Calculated properties

DFT-PBEsol run on Ta3V4 (I4/mmm) finished: ρ_calc = 11.79 g cm⁻³, ⟨d_NN⟩ = 2.665 Å, unit cell dimension a = 3.105 Å, c = 21.80 Å, avg. NN distance at the V site (8 neighbors) = 2.678 Å
DFT-r2SCAN run on Zn4AuAgPt6 (I4/mmm, tetragonal) finished: ρ_calc = 16.18 g cm⁻³, ⟨d_NN⟩ = 2.667 Å, unit cell dimension a = 4.034 Å, c = 21.90 Å, first-shell ⟨d⟩ at the Pt site = 2.832 Å
DFT-PBEsol run on Al2MnGe (Cmcm, orthorhombic), antiferromagnetic order between adjacent (100) planes finished: ρ_calc = 5.214 g cm⁻³, ⟨d_NN⟩ = 2.482 Å
DFT-r2SCAN run on Mn5Pt4Au (P4/mmm), spins alternating (100) planes finished: ρ_calc = 13.76 g cm⁻³, ⟨d_NN⟩ = 2.708 Å
DFT-r2SCAN run on SnGeC10 (P3m1) finished: ρ_calc = 4.722 g cm⁻³, ⟨d_NN⟩ = 1.624 Å, unit cell dimension a = 2.645 Å, c = 18.07 Å, avg. NN distance at the C site (4 neighbors) = 1.719 Å
DFT-r2SCAN run on SrPd3Li2 (P6/mmm) finished: ρ_calc = 6.602 g cm⁻³, ⟨d_NN⟩ = 2.663 Å, unit cell dimension a = 5.530 Å, c = 3.996 Å, avg. NN distance at the Li site (6 neighbors) = 2.557 Å
DFT-PBEsol run on CrRh2Ni9 (P4/mmm) finished: ρ_calc = 9.876 g cm⁻³, ⟨d_NN⟩ = 2.473 Å, unit cell dimension a = 3.532 Å, c = 10.59 Å, avg. NN distance at the Rh site (12 neighbors) = 2.514 Å
DFT-PBEsol run on Sn2SSeTe2 (C2, monoclinic), 50% unlike-species pairs, C2 ordering finished: ρ_calc = 5.497 g cm⁻³, ⟨d_NN⟩ = 2.616 Å, unit cell dimension a = 9.460 Å, lattice parameter b = 12.61 Å, c = 12.95 Å, angle β between the conventional lattice vectors a and c = 109.2 °
DFT-PBEsol run on Sn2Pb2ZnTe5 (R3m, rhombohedral) finished: ρ_calc = 7.456 g cm⁻³, ⟨d_NN⟩ = 3.073 Å, unit cell dimension a = 4.396 Å, c = 54.09 Å, avg. NN distance at the Zn site (6 neighbors) = 2.931 Å
DFT-r2SCAN run on NbMo (Cmmm) finished: ρ_calc = 9.408 g cm⁻³, ⟨d_NN⟩ = 2.766 Å, unit cell dimension a = 3.218 Å, lattice parameter b = 4.604 Å, c = 4.500 Å, smallest separation between any molybdenum atom and another atom = 2.766 Å
DFT-PBEsol run on CoSmGe (P4/nmm, tetragonal) finished: ρ_calc = 8.468 g cm⁻³, ⟨d_NN⟩ = 2.572 Å, unit cell dimension a = 3.974 Å, c = 7.000 Å, avg. NN distance at the Ge site (4 neighbors) = 2.358 Å
DFT-PBEsol run on AlCr (Fd-3m, cubic), (110) biaxial strain, ε = +1.5% finished: ρ_calc = 5.081 g cm⁻³, ⟨d_NN⟩ = 2.527 Å, shortest Al–X distance (X in the first shell) = 2.547 Å, distance from Al to its farthest first-shell neighbor = 2.573 Å, relative change in the (110) interplanar spacing = -1.074 %